compound, space group, case, functional, remark, substitution energy [eV]
β-MoSi₂, -, "point defect Te(Si), 1/18 substitution", HSE06 hybrid DFT, doubtful: it includes the strain energy of another functional's geometry, 4.86
kesterite Cu2ZnGeS4, I-4, "Mo substituting for Zn, 1 in 4", HSE06 hybrid DFT, doubtful: it includes the strain energy of another functional's geometry, 2.73
rhombohedral Sc₃O (scandium oxide), R3̄c, "point defect La(Sc), 1/24 substitution", TM, doubtful: it includes the strain energy of another functional's geometry, 0.78
chalcopyrite InCuSe₂, -, "point defect Rh(In), 1/8 substitution", PET-OMAD-S (machine-learned potential), -, 1.72
rhombohedral Ti₃Mo₃Ru₇ intermetallic, R3m, "point defect W(Mo) (next to 4 Mo and 12 Ru), 1/12 substitution", PET-OMAD-S (machine-learned potential), -, -0.08
hexagonal TaCo₃ intermetallic, P6₃/mmc, "point defect Cu(Co), 1/18 substitution", r2SCAN meta-GGA, -, 0.25
tetragonal BaIn₂Ir₄Sn₄ intermetallic, I4̄2m, "point defect Ga(Sn), 1/12 substitution", MS1, doubtful: it includes the strain energy of another functional's geometry, 0.39
rock-salt ScSe, Fm-3m, "Cl substituting for Se, 1 in 16", r2SCAN meta-GGA, -, 1.08